Simulation summary

Task: estimate the PBE+D3(BJ) result for a two-dimensional crystal of β-GaSe (2 layers).
Answer: conduction-band effective mass 0.14 m_e

Q: What does GGA-PBE give for SnSi2Ge3 (I-4m2, #119)?
A: The conduction-band effective mass is 0.14 m_e.

Task: estimate the GGA-PBE result for InGa5N6 (Pm).
Answer: conduction-band effective mass 0.11 m_e

Q: What does GGA-PBEsol give for MgCdZnO3 (P3m1)?
A: The conduction-band effective mass is 0.13 m_e.